Q: What does r2SCAN on HSE06 geometries give for a nearest-neighbor N_O–H_i pair in hafnium oxide (HfO2) (Pca21, #29) (charge -1, spin 1/2, on the O site with 3 Hf at a mean 2.10 Å, about C1 symmetry, nucleus: Hf with 6 O at 2.03 to 2.25 Å and 1 N at 2.17 Å, 3.53 Å from the atom with the most spin) (remark: this charge is never the stable one; the electron may be partly the host's own)?
A: The Voronoi atomic spin population ρ is 0.004 electrons.